Calculations on ScTi₂Rh₃ in P4/mmm, tetragonal with r²SCAN yield a closest Ti–Rh contact distance of 2.62 Å and a closest Sc–Rh contact distance of 2.86 Å.

Calculations on Cu₃PdBr₈ in C2/m, monoclinic with r2SCAN+U+rVV10 yield a closest Cu–Br contact distance of 2.42 Å and a closest Pd–Br contact distance of 2.44 Å.